Computed values

PET-OMAD-S+D3(BJ) (machine-learned potential) predicts that a sheet of InTe in R3m (number of layers: 3) has a cleavage energy of 0.52 J/m2.

PET-OMAD-S+D3(BJ) (machine-learned potential) gives a sheet of AsSbSeTe2 in R3m (1 layer) a cleavage energy of 0.75 J/m2.

PBE+D3(BJ) predicts that a sheet of Sb2Se2Te in R3m (number of layers: 2) has a cleavage energy of 0.48 J/m2.

PET-OMat-S+D3(BJ) (machine-learned potential) gives a sheet of Mo2S3Se in P21/m (1 layer) a cleavage energy of 0.50 J/m2.

PBE+D3(BJ) predicts that a sheet of In2SeS in R3m (1 layer) has a cleavage energy of 0.30 J/m2.

rVV10 gives a sheet of HfZrSe2Te2 in P2/m (1-layer slab) a cleavage energy of 0.39 J/m2.

r2SCAN+D3(BJ) predicts that a sheet of Zr2TiSnN4Cl4 in Fmm2 (number of layers: 2) has a cleavage energy of 0.25 J/m2.

rev-vdW-DF2 gives a sheet of SnPb3O4 in I4mm (1-layer slab) a cleavage energy of 0.33 J/m2.